DFT (PBE) run on Ta2NbCN2 (Amm2), (010) surface, 4.6 Å film finished: DOS near E_F (about ±0.2 eV) = 1.014 states/eV per atom
DFT (PBEsol) run on ordered Cd₀.₅Zn₀.₅S (P3m1, trigonal), (112̄0) slab, 3.9 Å thick layer finished: surface energy γ = 0.33 J m-2
r2SCAN meta-GGA run on Ni₄Co (C2/m, monoclinic), (001) slab, 15.7 Å thick layer finished: electron work function = 4.55 eV
HSE06@PBE run on beta-gallia, (100) slab, 6.0 Å thick layer finished: ionization energy = 8.40 eV
DFT (PBEsol) run on Ga₃In₂As₃N₂ (C2, monoclinic) finished: formation enthalpy = -0.17 eV per atom
HSE06@PBE run on ZnP2 (P41212), (001) surface, 9.2 Å film finished: E_vac − E_CBM = 3.38 eV
DFT (PBE) run on PbAu₂Ca₂ (P4/mbm, tetragonal), Cd_Pb, substituted fraction x = 1/6 finished: DOS near E_F (about ±0.4 eV) = 0.414 states/eV per atom
HSE06 hybrid DFT run on CaSrPCl (P4/mmm, tetragonal), (110) slab, 15.2 Å thick layer finished: ionization energy = 3.69 eV
r²SCAN+rVV10 run on tungsten disulphide (P6₃/mmc, hexagonal) finished: formation enthalpy = -0.97 eV per atom; vs measured: formation enthalpy = -259.4 kJ/mol (C7, 298.15 K)
DFT (PBEsol) run on rhombohedral lanthanum gallate (R3̄c, rhombohedral), (112̄0) slab, 11.1 Å thick layer finished: nearest-neighbor distance averaged over all atoms = 2.025 Å, film thickness t from the outermost nuclear positions = 10.20 Å, minimum distance between any two atoms = 1.885 Å
DFT (PBE) run on TaHfN₂ (P6̄m2, hexagonal), (112̄0) slab, 7.6 Å thick layer finished: DOS near E_F (about ±0.2 eV) = 0.540 states/eV per atom
SevenNet-l3i5+D3(BJ) (machine-learned potential) run on TaScBa₂O₆ (Amm2, orthorhombic) finished: formation enthalpy = -3.22 eV per atom
DFT (PBEsol) run on B₂NP (R3m, rhombohedral), neutral B_N, supercell size: 28 atoms finished: mean radial shift ⟨Δr⟩ of the defect's first neighbours (negative if inward) = 0.059 Å, maximum host-atom displacement = 0.077 Å
MACE-MPA-0 (machine-learned potential) run on ordered Zn₀.₅Cd₀.₅In₂O₄ (F4̄3m, cubic), neutral Cdᵢ, 28-atom cell, chemical potentials of the pure elements finished: E_f = 2.76 eV
rSCAN run on TiSnSe₄, two-dimensional crystal finished: DOS near E_F (about ±0.4 eV) = 0.212 states/eV per atom
rev-vdW-DF2 run on ordered Sn₀.₅Ge₀.₅Bi₂Te₄ (C2/m, monoclinic), two-dimensional crystal, 2-layer-thick film finished: CBM effective mass = 0.10 mₑ